r²SCAN run on MgAlB4 in P6/mmm finished: electronic DOS in a window of about ±0.2 eV centered on the Fermi energy = 0.105 states/eV per atom